With hybrid DFT (HSE06), we obtain for a Ga dangling bond (backed by three N) with Si in place of the Ga near the interface of HfO2 on GaN(0001) (0.7 Å deep in GaN, interface 1, Ga-face (0001) GaN/HfO2) (remark: one site in one model; a hybrid's energy for a metal is a doubtful reference; not checked against measurements) a passivation reaction energy (negative if exothermic) exchanging atoms with Si and α-Ga (Fermi level at mid-gap of GaN) of -0.42 eV.